DFT-r2SCAN predicts that Ru at the Σ5 (310)[001] symmetric tilt grain boundary in bcc Mo (substituting for Mo, 6.37 solute atoms per nm²) has a smallest distance between an ruthenium atom and any molybdenum atom of 2.46 Å, a shortest Ru–Ru interatomic distance of 3.15 Å, a Bader charge qB of the Ru impurity of -0.74 e and a grain boundary expansion relative to the clean boundary, measured along the boundary normal of -0.07 Å.